Computed values

Q: What does DFT-PBEsol give for the (320) surface of Ta (Im-3m) (unreconstructed, vicinal to (110)) (remark: not checked against measurements)?
A: The work function is 4.4 eV.
Experimentally, Ta (bcc, Im-3m) has a work function of 4.13 eV (photoelectric).

Task: estimate the optB88-vdW//rev-vdW-DF2 result for the (10-12) surface of VSi2 (No. 180) (outer planes as cut: Si2/Si/VSi/V at depths of 0.0/0.4/0.8/1.2 Å) (remark: not checked against measurements).
Answer: work function 4.9 eV
As measured, VSi2 (P6222) has a work function of 3.2 eV (298 K).

Q: What does r²SCAN+rVV10//rev-vdW-DF2 give for the (2 0 1) surface of PtSi (No. 62) (outer planes as cut: Si/Pt/Pt/Si at depths of 0.0/0.1/1.1/1.2 Å, axes: 5.7 × 3.6 × 6.0 Å) (remark: not checked against measurements)?
A: The work function is 5.3 eV.
In the lab, PtSi (Pnma) shows a work function of 4.97 eV.

Task: estimate the LDA on rescaled PBEsol geometries result for the (5 4 -1) facet of Mo (No. 229) (unreconstructed, vicinal to (110)) (remark: not checked against measurements).
Answer: work function 4.7 eV

Task: estimate the r²SCAN+rVV10 result for one layer of pseudomorphic Ni on Co(0001) (remark: the added element's arrangement is assumed).
Answer: work function 4.8 eV

Task: estimate the r²SCAN+rVV10//rev-vdW-DF2 result for the (1 0 0) surface of NiSi2 (No. 225) (outer planes as cut: Ni/Si2/Ni/Si2 at depths of 0.0/1.4/2.7/4.1 Å) (remark: not checked against measurements).
Answer: work function 4.3 eV
Measurements on NiSi2 (Fm-3m) find a work function of 5.03 eV.

Task: estimate the optB88-vdW//rev-vdW-DF2 result for the (1 1 0) surface of AlMo3 (No. 223) (outer planes as cut: Al2/Mo2/Mo2/Mo2 at depths of 0.0/0.9/1.8/2.6 Å) (remark: not checked against measurements).
Answer: work function 4.4 eV

Task: estimate the RPBE//rev-vdW-DF2 result for the (1 1 1) surface of NiSi (No. 62) (outer planes as cut: Si/Si/Ni/Si at depths of 0.0/0.1/0.2/0.4 Å, axes: 5.2 × 3.4 × 5.6 Å) (remark: not checked against measurements).
Answer: work function 4.7 eV
As measured, NiSi (Pnma) has a work function of 4.82 eV.